monoclinic AgCaMoO6Sr (Cm) / DFT-r2SCAN / average distance between Ca and its 5 nearest neighbours: 2.383 angstrom / average distance between Sr and its 5 nearest neighbours: 2.512 angstrom
Ca2MoAgO6 (C2/m) / DFT-r2SCAN / average distance between Ca and its 5 nearest neighbours: 2.354 angstrom